First-principles data

HfWCN [P31m] by DFT-LDA => density ρ 14.94 g/cm3, mean nearest-neighbour distance 2.190 angstrom, lattice parameter a 5.110 angstrom, cell parameter along the c axis 5.725 angstrom, average distance from N to its 6 nearest neighbors 2.227 angstrom, average distance from C to its 6 nearest neighbors 2.226 angstrom